Computed values

PBE gives SmCo4B4 [P42/n] a ΔEf of -0.49 eV per atom.
WC gives the titanium nickel silicide TiNiSi₂ [No. 123] a ΔEf of -0.58 eV per atom.
PET-OMat-S (machine-learned potential) predicts that NbMoCo6 [P4/mmm] has a ΔEf of -0.09 eV per atom.
PBEsol gives the aluminum phosphide AlP [No. 187] a ΔEf of -0.17 eV per atom. In the lab, AlP (F-43m) shows a formation enthalpy of -166.5 kJ/mol (single crystal, 298 K).
PBEsol predicts that NiPdGe [P4/nmm] has a ΔEf of -0.51 eV per atom.
LDA predicts that Si₆C₅Ge [No. 156] (remark: doubtful: it includes the strain energy of another functional's geometry) has a ΔEf of -0.04 eV per atom.
PET-OMat-S (machine-learned potential) predicts that Au3TaSe2Te2 [Cmm2] has a ΔEf of -0.30 eV per atom.
PBE gives MgLi2SiO4 [P-3m1] a ΔEf of -1.66 eV per atom.
PBEsol predicts that MgLiBi intermetallic [No. 129] has a ΔEf of -0.40 eV per atom.
rSCAN predicts that the barium rhenium oxide BaReO₃ [No. 194] (remark: doubtful: it includes the strain energy of another functional's geometry) has a ΔEf of -2.08 eV per atom.
PBE gives MnFe2Co3 [Cmmm] a ΔEf of -0.07 eV per atom.
r2SCAN+rVV10 predicts that the lanthanum lutetium aluminum oxide LaLuAl₂O₆ [No. 121] (remark: doubtful: it includes the strain energy of another functional's geometry) has a ΔEf of -3.63 eV per atom.